Computed values

transition-state theory on r2SCAN+rVV10 predicts that tricarbonyl(trimethylenemethane)ruthenium adsorbed on a full inhibitor layer of (dimethylamino)dimethyl(octyl)silane (bound by SiMe2(nOct)(NMe2) → SiC12H28N* + ½ H2; 1.3 per nm²) on clean (111) facet of Cu (1.48 nm² cell, gas at 10 Pa) (remark: not checked against measurements; with estimated vibrations) has a lg θ_eq for molecular adsorption at 250 °C, with no reactions considered of -8.8.

transition-state theory on optB88-vdW//r2SCAN+rVV10 gives GaCl3 adsorbed on a full inhibitor layer of aniline (bound by aniline → C6H6N* + ½ H2; 4.5 per nm²) on clean TiN(100) surface (1.78 nm² cell, gas at 10 Pa) (remark: not checked against measurements; its electronic state is in doubt; with estimated vibrations) a lg θ_eq for molecular adsorption at 250 °C, with no reactions considered of -4.7.